DFT results

The Mössbauer hyperfine parameters of 121Sb in tetragonal La2NiPd3Sb4 [P-4m2, no. 115] was studied in r2SCAN, where its site-averaged isomer shift δIS (rel. to InSb) equals 0.72 mm/s.